Calculations on ZnVBrCl3 (Pmc21, orthorhombic) with r²SCAN linear response, mean field yield a mean-field Néel temperature by linear response of 559 K. With r²SCAN linear response, mean field, we obtain for BaCrS2 (P4/nmm, tetragonal) a mean-field Néel temperature by linear response of 637 K. With r²SCAN linear response, mean field, we obtain for CuFeS2 (Pna21) a mean-field Néel temperature by linear response of 1307 K. Calculations on ordered NiSe0.5S0.5 (P-6m2, hexagonal) with r²SCAN linear response, mean field yield a mean-field Néel temperature by linear response of 742 K. With r²SCAN linear response, mean field, we obtain for BaCoS2 (Cmcm, orthorhombic) (transition: Néel) a mean-field Néel temperature by linear response of 604 K. Calculations on LiOsBrF5 (P4/n, tetragonal) (transition: Néel) with r²SCAN linear response, mean field yield a mean-field Néel temperature by linear response of 77 K. With r²SCAN linear response, mean field, we obtain for ordered Rb0.5K0.5VH3 (P-6m2, hexagonal) (transition: Néel) a mean-field Néel temperature by linear response of 1512 K. With r²SCAN linear response, mean field, we obtain for SrYFeO4 (Pmma, orthorhombic) a mean-field Néel temperature by linear response of 1167 K. Calculations on cubic perovskite AgNiF3 (transition: Néel) with r²SCAN linear response yield a mean-field Néel temperature by linear response of 441 K. Calculations on Ca3Fe2O5Br2 (I4/mmm, tetragonal) with r²SCAN linear response, mean field yield a mean-field Néel temperature by linear response of 1272 K. With r²SCAN linear response, mean field, we obtain for LiFeO2 (I-42d, tetragonal) (transition: Néel) a mean-field Néel temperature by linear response of 1410 K. With PBE+U linear response, mean field, we obtain for MnNbAsO2 (Ama2) (transition: Néel) a mean-field Néel temperature by linear response of 911 K. Calculations on RbPbBiFe2S6 (C2/m, monoclinic) with r²SCAN linear response, mean field yield a mean-field Néel temperature by linear response of 1250 K. With PBE linear response, mean field, we obtain for BaMnAsH (P4/nmm, tetragonal) (transition: Néel) a mean-field Néel temperature by linear response of 1163 K. With r²SCAN linear response, mean field, we obtain for CsTi2ICl4 (C2/m) (transition: Néel) a mean-field Néel temperature by linear response of 445 K. Calculations on K2WTcO6 (R-3m, rhombohedral) (transition: Néel) with r²SCAN linear response, mean field yield a mean-field Néel temperature by linear response of 1306 K. Calculations on Th2MnAs2O2 (P-4m2) with r²SCAN linear response, mean field yield a mean-field Néel temperature by linear response of 431 K. With r²SCAN linear response, mean field, we obtain for KNiH3 (Pm-3m, cubic) a mean-field Néel temperature by linear response of 1002 K. With r²SCAN linear response, mean field, we obtain for TlFeO2 (I-42d, tetragonal) a mean-field Néel temperature by linear response of 1560 K. Calculations on orthorhombic perovskite LaCrO3 with r²SCAN linear response, mean field yield a mean-field Néel temperature by linear response of 308 K. With r²SCAN linear response, mean field, we obtain for K2ReBr2Cl4 (I4/mmm, tetragonal) (transition: Néel) a mean-field Néel temperature by linear response of 42 K. With r²SCAN linear response, mean field, we obtain for KLaCuO2(CO3) (P4bm, tetragonal) a mean-field Néel temperature by linear response of 324 K. Calculations on Ge2VO6 (P42/mnm, tetragonal) (transition: Néel) with r²SCAN+U linear response yield a mean-field Néel temperature by linear response of 29 K, a Curie-Weiss temperature by linear response of -27 K, a magnon bandwidth by linear response of 17 meV and a magnon speed by linear response of 9.5 km/s. Calculations on LaMoO3 (R-3c, rhombohedral) with r²SCAN linear response, mean field yield a mean-field Néel temperature by linear response of 811 K.